DFT results

[ωB97M-V//r2SCAN+rVV10 with a CCSD(T) cluster correction] α-cristobalite SiO2(101) terminated by 4.9 non-geminal single silanol groups per nm², reaction O-H* + SiMe3(NMe2) + NH3 → O-SiMe3* + HNMe2 + NH3 (first ligand exchange), slab model with a 1.63 nm² lateral cell (remark: not checked against measurements): energy of co-adsorbing both molecules ahead of reaction (negative when bound) = -1.54 eV, reaction energy ΔE, separated reactants → separated products = -0.93 eV, reaction energy from separated reactants to adsorbed products, before desorption = -2.13 eV, total desorption energy of the two gaseous products = 1.19 eV